Simulation summary

compound, system, method, remark, net s spin on the atom (in its PAW sphere) [electrons], net p spin on the atom (in its PAW sphere) [electrons]
low-density non-crystalline InGaZnO4 (mass density 5.53 g/cm³), "O atom (neighbours Ga at 1.84 Å (which has 4 O), Ga at 1.86 Å (3 O), In at 2.30 Å (6 O); 2.48 Å from the defect) at an O vacancy (charge +1; the missing O was bonded to 2 Ga and 3 Zn; nearest metals Ga at 1.6 Å, Zn at 2.3 Å, Zn at 2.4 Å, Ga at 2.4 Å and Zn at 2.4 Å)", DFT (r2SCAN), a learned potential made the glass; this form is never the stable one in HSE06, 0.006, 0.059